crystal	symmetry	theory	result
NiMnTeO6	P4_2nm, tetragonal	r2SCAN+U	avg. spin mag. moment per Ni (own + induced) 2 μ_B; avg. spin mag. moment per Mn (own + induced) 3 μ_B
Ca2MoO4F	C2/m	r2SCAN+U	avg. spin mag. moment per Mo (own + induced) 1 μ_B
C10H14N8NiO2	C2/m, monoclinic	r2SCAN+rVV10	avg. spin mag. moment per Ni (own + induced) 2 μ_B
CuFeS2	I-42d	r²SCAN	avg. spin mag. moment per Fe (own + induced) 4.21 μ_B
AgPdPtF6	P4_2nm, tetragonal	r²SCAN	avg. spin mag. moment per Pd (own + induced) 1 μ_B
Ni(SCN)2	C2/m	r2SCAN+rVV10	avg. spin mag. moment per Ni (own + induced) 2 μ_B
Co2AgZn3	Cmmm	r²SCAN	avg. spin mag. moment per Co (own + induced) 1.51 μ_B
La4YSn3	I4/mcm	r²SCAN	avg. spin mag. moment per Y (own + induced) 1.7 μ_B
Na5Co2S4Br	I4mm, tetragonal	r²SCAN	avg. spin mag. moment per Co (own + induced) 2.77 μ_B
LaMnGa3	Pm-3m, cubic	r²SCAN	avg. spin mag. moment per Mn (own + induced) 1.96 μ_B
Eu2PI	R-3m, rhombohedral	r2SCAN+U	avg. spin mag. moment per Eu (own + induced) 6.97 μ_B
Ba2LaIrO6	P4_2/m, tetragonal	r²SCAN	avg. spin mag. moment per Ir (own + induced) 2 μ_B
Cs3KTc2O8	C2/m, monoclinic	r²SCAN	avg. spin mag. moment per Tc (own + induced) 1 μ_B
YNi4Pd	F-43m, cubic	r²SCAN	avg. spin mag. moment per Ni (own + induced) 0.48 μ_B
C18H16MnN5O4	P-1, triclinic	r2SCAN+rVV10	avg. spin mag. moment per Mn (own + induced) 4 μ_B
CrXeF6	P2_1/c, monoclinic	r2SCAN+U+rVV10	avg. spin mag. moment per Cr (own + induced) 2 μ_B